First-principles data

r²SCAN gives Y8CoAg2 [#8] a site moments (Co) of 0.11 μB. r²SCAN predicts that La2Pd2SbAs [#187] has an electrons per atom (filled shells, Sb 5s) of 1.4, a band centre from the Fermi level (filled shells, Sb 5s) of -10.19 eV, an electrons per atom (filled shells, Sb 5p) of 3.7, a band centre from the Fermi level (filled shells, Sb 5p) of -3.20 eV, an electrons per atom (filled shells, As 4s) of 1.5 and a band centre from the Fermi level (filled shells, As 4s) of -11.51 eV.